crystal	symmetry	functional	maximum long-time d-shell magnetic moment in the paramagnetic phase [Bohr magnetons]	largest instantaneous d-shell magnetic moment [Bohr magnetons]	quasiparticle mass renormalisation
Co5GaC2	Immm	PBEsol+DMFT	0.485	1.522	1.544